compound, space group, case, expt., functional, result
Pd, "Fm-3m, no. 225", -, bulk modulus 181 GPa (fcc), PBEsol, incompressibility 205 GPa
ordered Al0.5Ga0.5As, "P-4m2, no. 115", biaxially strained by -0.8% in the (001) plane, -, GFN1-xTB (tight binding), volume per atom 23 Å^3/atom
YAlN2, R-3m, -, -, r2SCAN, calculated Eg (direct) 1.517 eV
TaWCSi, "R3m, no. 160", lattice parameters set to TaNbCSi values, -, PBE, N(E) within ~0.2 eV of EF 0.734 states/eV per atom; mean magnitude of the group velocity on the Fermi surface 4.059 10⁵ m/s